Computed values

DFT (r2SCAN) run on post-perovskite MgGeO3 (space group Cmcm), (110) surface, 8.1 Å film finished: ionization potential (IP) = 6.39 eV
r2SCAN+rVV10 run on Pt8Ni (space group I4/mmm), (001) surface, 7.7 Å film finished: vacuum work function = 5.66 eV
r2SCAN+SOC run on Mg₂BiO₄ (space group I4₁/amd), neutral Va_{Mg} center, 28 atoms per supercell finished: electronic DOS in a window of about ±0.4 eV centered on the Fermi energy = 0.169 states/eV per atom
DFT (r2SCAN) run on Sr3IrN3 (space group P63/m), C substituting for N, 1 in 12 finished: a-axis lattice constant = 7.714 angstrom, c = 5.303 angstrom, d_avg (doped site to nearest atom) = 1.775 angstrom, per-atom volume change ΔV/V0 = 1.052 %
DFT (r2SCAN) run on gamma-titanium monoaluminide (space group P4/mmm), Fe_{Al} center, 6.25% Fe substitution (remark: doubtful: the cells may be in different spin or electronic states, so their differences needn't come from the stated change) finished: a-axis lattice constant = 2.808 angstrom, c = 4.018 angstrom, doped-site bond distance d_avg, averaged over the 12 nearest neighbours = 2.743 angstrom, per-atom volume change ΔV/V0 = -1.382 %
hybrid DFT (HSE06) run on B-type europium sesquioxide, Zr_{Eu} center (site 3 of 3), 1 out of 12 finished: total spin moment ms of the cell = 67 μ_B, maximum local spin moment = 6.057 μ_B
DFT (LDA) run on Sr₂Au₃Al₄Sb (space group P4̄m2), Zn_{Au} center (4-fold site), 1 out of 12 finished: electronic DOS in a window of about ±0.4 eV centered on the Fermi energy = 0.418 states/eV per atom
HSEsol run on TaMo3Se6Te2 (space group Cm) finished: electronic DOS in a window of about ±0.4 eV centered on the Fermi energy = 0.301 states/eV per atom
DFT (r2SCAN) run on PdTe₂ (palladium ditelluride) (space group P3̄m1), Co_{Pd} center, 1 out of 9 finished: a-axis lattice constant = 4.045 angstrom, c = 5.254 angstrom, doped-site bond distance d_avg, averaged over the 6 nearest neighbours = 2.569 angstrom, per-atom volume change ΔV/V0 = -0.698 %
hybrid DFT (HSE06) run on SrAu₂Sn₂ (space group P2₁/m), (010)-oriented surface, film thickness 6.9 Å finished: vacuum work function = 3.88 eV
SG4 run on ScAu₂Zn (space group Fm3̄m), Ta_{Sc} center, 1 out of 8 finished: electronic DOS in a window of about ±0.4 eV centered on the Fermi energy = 0.457 states/eV per atom
DFT (r2SCAN) run on TiNi₃Si₈ (space group R3̄m), Pd_{Ni} center (site 2 of 2), 1 out of 12 finished: electronic DOS in a window of about ±0.4 eV centered on the Fermi energy = 0.361 states/eV per atom
DFT (r2SCAN) run on Au5Zn2Al2 (space group C2/m) finished: electronic DOS in a window of about ±0.2 eV centered on the Fermi energy = 0.239 states/eV per atom
vdW-DF2 run on Mg₂CdZnO₄ (space group I4̄2m) (remark: doubtful: it includes the strain energy of another functional's geometry) finished: ΔHf = -2.25 eV per atom
HSEsol+SOC run on Mg₈Bi (space group I4/mmm), (110)-oriented surface, film thickness 13.7 Å finished: vacuum work function = 3.80 eV
hybrid DFT (HSE06) run on La₅Ti₂O₁₂ (space group C2/m), neutral Va_{Ti} center, 38 atoms per supercell finished: electronic DOS in a window of about ±0.4 eV centered on the Fermi energy = 0.766 states/eV per atom